Calculated properties

[ωB97M-V//ωB97X-D3(BJ)] gaseous BFI⁺, cation of: fluoroiodoboron: lowest-energy spin multiplicity = 1
[ωB97M-V//PBE0-D3(BJ)] gaseous W(NMe2)5: spin multiplicity 2S+1 of the electronic ground state = 2
[ωB97M-V//ωB97X-D3(BJ)] gaseous ReO2Me, name: methyldioxorhenium: lowest-energy spin multiplicity = 1
[ωB97M-V//ωB97X-D3(BJ)] gaseous Rh(C5Me5)(CO)⁺, cation of: carbonyl(pentamethylcyclopentadienyl)rhodium: lowest-energy spin multiplicity = 2
[ωB97M-V//ωB97X-D3(BJ)] gaseous Cu(CO)3⁻, anion of: tricarbonylcopper: lowest-energy spin multiplicity = 1
[ωB97M-V//ωB97X-D3(BJ)] gaseous MoCp, name: (cyclopentadienyl)molybdenum: lowest-energy spin multiplicity = 6
[ωB97M-V//ωB97X-D3(BJ)] gaseous RhCp(CNMe)⁻, anion of: (cyclopentadienyl)(methyl isocyanide)rhodium: lowest-energy spin multiplicity = 2
[ωB97M-V//PBE0-D3(BJ)] gaseous VCl4: spin multiplicity 2S+1 of the electronic ground state = 2
[ωB97M-V//ωB97X-D3(BJ)] gaseous Ir(SiH3), name: (silyl)iridium: lowest-energy spin multiplicity = 3
[ωB97M-V//ωB97X-D3(BJ)] gaseous HfCpBr⁻, anion of: bromo(cyclopentadienyl)hafnium: lowest-energy spin multiplicity = 2
[ωB97M-V//ωB97X-D3(BJ)] gaseous PtHMe3⁻, anion of: hydridotrimethylplatinum: lowest-energy spin multiplicity = 2
[ωB97M-V//ωB97X-D3(BJ)] gaseous BS⁺, cation of: boron monosulfide: lowest-energy spin multiplicity = 3
[ωB97M-V//ωB97X-D3(BJ)] gaseous CrOF⁺, cation of: fluorooxochromium: lowest-energy spin multiplicity = 3
[ωB97M-V//ωB97X-D3(BJ)] gaseous HfOF⁻, anion of: fluorooxohafnium: lowest-energy spin multiplicity = 1
[ωB97M-V//ωB97X-D3(BJ)] gaseous Bi(NMe2)⁻, anion of: (dimethylamido)bismuth: lowest-energy spin multiplicity = 2
[ωB97M-V//ωB97X-D3(BJ)] gaseous Rh(MeCp)(CO), name: carbonyl(methylcyclopentadienyl)rhodium (remark: a ground state's spin is unsure): lowest-energy spin multiplicity = 1
[ωB97M-V//ωB97X-D3(BJ)] gaseous SiMe(OSiH3), name: methyl(siloxo)silicon: lowest-energy spin multiplicity = 1
[ωB97M-V//ωB97X-D3(BJ)] gaseous PtOBr2, name: dibromooxoplatinum (remark: a ground state's spin is unsure): lowest-energy spin multiplicity = 3
[ωB97M-V//ωB97X-D3(BJ)] gaseous CF3O⁺, much stretched, cation of: trifluoromethoxy radical (remark: DFT may falsely share the charge between the ion's pieces): lowest-energy spin multiplicity = 3
[ωB97M-V//ωB97X-D3(BJ)] gaseous Co(CO)4⁻, anion of: tetracarbonylcobalt: lowest-energy spin multiplicity = 1
[ωB97M-V//ωB97X-D3(BJ)] gaseous IrOF4⁻, anion of: tetrafluorooxoiridium: lowest-energy spin multiplicity = 3
[ωB97M-V//ωB97X-D3(BJ)] gaseous ReBr⁺, cation of: rhenium monobromide: lowest-energy spin multiplicity = 6
[ωB97M-V//ωB97X-D3(BJ)] gaseous FeF2(CO)⁺, cation of: carbonyldifluoroiron: lowest-energy spin multiplicity = 6
[ωB97M-V//PBE0-D3(BJ)] gaseous Ru(cymene)(chd), chd: 1,3-cyclohexadiene, cymene: p-cymene: ground-state 2S+1 = 1
[ωB97M-V//ωB97X-D3(BJ)] gaseous IrO2Br⁻, anion of: bromodioxoiridium: lowest-energy spin multiplicity = 2
[ωB97M-V//ωB97X-D3(BJ)] gaseous MoH2F, name: fluorodihydridomolybdenum: lowest-energy spin multiplicity = 4
[ωB97M-V//ωB97X-D3(BJ)] gaseous BMe(OtBu)⁻, anion of: (tert-butoxo)(methyl)boron: lowest-energy spin multiplicity = 1
[ωB97M-V//ωB97X-D3(BJ)] gaseous MoHCl3⁺, cation of: trichlorohydridomolybdenum: lowest-energy spin multiplicity = 2
[ωB97M-V//ωB97X-D3(BJ)] gaseous GaMe2(PH3)⁻, anion of: dimethyl(phosphine)gallium: lowest-energy spin multiplicity = 1
[ωB97M-V//ωB97X-D3(BJ)] gaseous V(NEtMe)⁻, anion of: (ethylmethylamido)vanadium: lowest-energy spin multiplicity = 4
[ωB97M-V//ωB97X-D3(BJ)] gaseous Ru(CO)2(PMe3), name: dicarbonyl(trimethylphosphine)ruthenium: lowest-energy spin multiplicity = 1
[ωB97M-V//ωB97X-D3(BJ)] gaseous V(OH)3⁺, cation of: trihydroxovanadium: lowest-energy spin multiplicity = 2